Calculations on initially bare NbN(100), after adsorbing 2.6 H per nm² (0.78 nm² cell) with r²SCAN+rVV10 (remark: from a provisional projection) yield a mean ICOHP per H-Nb bond, added H with 1 Nb neighbors of -3.75 eV and a mean H-Nb bond order (ICOBI) for added H bonded to 1 Nb of 0.73.